Calculated properties

[r2SCAN+SOC] L12 Pt3Sn, silicon on the tin site, 25% Si-doped: density of states within about 0.4 eV of the Fermi level = 0.293 states/eV per atom